{"compound": "ordered Hf0.5Zr0.5Mo2O8", "space_group": "C2/m", "method": "r²SCAN+D3(BJ)", "mean interatomic distance between zirconium and its 6 nearest neighbouring atoms [Å]": 2.081, "mean interatomic distance between hafnium and its 6 nearest neighbouring atoms [Å]": 2.057}